Computed values

At the rSCAN level, a sheet of MoW3Te8 (remark: doubtful: it includes the strain energy of another functional's geometry) shows an E_mix (reference: MoTe2 and WTe2 sheets of the same type) of -0.937 meV/atom.